First-principles data

rev-vdW-DF2 run on clean Ir(111), band of the umbrella of CH3 bonded to N (mixed with the antisymmetric deformation of CH3 bonded to Si; 2 modes per cell) at the reacting site before the step SiMe3* → SiMe2* + Me* (earlier: SiMe3(NMe2) dissociates at its bond to NMe2), 1.0 nm² surface cell (remark: such values missed their lab check in r2SCAN+rVV10) finished: intensity-weighted mean harmonic frequency = 1397 cm^-1
optB88-vdW//rev-vdW-DF2 run on SiH3N(CH3)2 on nickel-terminated δ-Ni2Si(100) (axes b < a < c) with a pre-existing N(CH3)2 coverage of 3.8 per nm², supercell area of 1.05 nm² (remark: the same calculation in rev-vdW-DF2 missed its lab check on clean surfaces; the surface itself rearranges; the layer rearranges into a higher form than its reference, and a lower one may exist) finished: adsorption energy ΔE_ads (exothermic negative) = -1.42 eV
r²SCAN+rVV10 run on hydroxylated α-Al2O3(0001), with 15.3 bridging OH per nm², band of the bend of OH bonded to two Al (the 2nd highest in wavenumber of 3 such; one mode per cell) at the reacting site after the step O-H* + (O)2HfCl2* → (O)3HfCl* + HCl (earlier: HfCl4 binds at O-H and loses Cl as HCl, then the grafted group loses Cl as HCl to another O-H), 1.4 nm² cell (remark: such values missed their lab check in r2SCAN+rVV10; the product may have lower forms) finished: harmonic frequency = 852 cm^-1
binary-encounter-Bethe (BEB) theory on G0W0 levels//ωB97X-D3(BJ) run on gaseous Ta(NtBu), name: (tert-butylimido)tantalum (remark: not checked against measurements) finished: Maxwellian electron-impact ionization rate coefficient at Te = 2 eV = 2.1e-15 m³/s, Maxwellian electron-impact ionization rate coefficient at Te = 3 eV = 1e-14 m³/s, Maxwellian electron-impact ionization rate coefficient at Te = 5 eV = 4.6e-14 m³/s, Maxwellian electron-impact ionization rate coefficient at Te = 10 eV = 1.8e-13 m³/s
r²SCAN on HSE06 geometries run on 4H-carborundum, defect pair of a Sc atom occupying a Si lattice site and a C antisite on the Si site (Sc_Si–C_Si), 4H polytype, charge 0, spin 1/2, on the hexagonal site of Si and the quasi-cubic site of Si, about Cs symmetry, nucleus: C with 4 Si at 1.88 Å, 2.9 Å from the atom with the most spin, mean of 2 alike finished: integrated spin magnetization in the atom's Voronoi volume = 0.048 electrons
LAK on r²SCAN geometries run on GaSb (F-43m) with Si replacing 1.56% of the Ga atoms (2.7×10²⁰ cm⁻³), periodically arranged neutral impurities, cell dimensions from r2SCAN+rVV10 for the undoped crystal, no spin-orbit interaction (remark: not checked against measurements) finished: free-electron density normalized to the dopant density (n/N_dop) = 1
HSE06 on r²SCAN geometries run on BAs (F-43m) with Be on 6.25% of the B sites (2.3×10²¹ cm⁻³), periodic array of neutral dopants, at the undoped r2SCAN lattice, no spin-orbit coupling (remark: this method missed its lab check) finished: hole optical effective mass = 0.379 m_0, unscreened free-carrier plasma energy = 2.88 eV
transition-state theory on rev-vdW-DF2//r²SCAN+rVV10 run on NH2- and H-passivated Si(100)-2×1 with one of each per dimer, lined up on opposite sides of the dimer row, reaction N-H* + ZrCp(NMe2)3 → N-Zr(C5H5)(NMe2)2* + HNMe2 (first ligand exchange), cell area 1.18 nm² (remark: r2SCAN+rVV10 missed its lab check on barriers) finished: lg(k/s⁻¹) for passage over the barrier from the adsorbed state at 100 °C = 6.7, lg(k/s⁻¹) for passage over the barrier from the adsorbed state at 200 °C = 7.7, lg(k/s⁻¹) for passage over the barrier from the adsorbed state at 300 °C = 8.3, lg(k/s⁻¹) for passage over the barrier from the adsorbed state at 400 °C = 8.7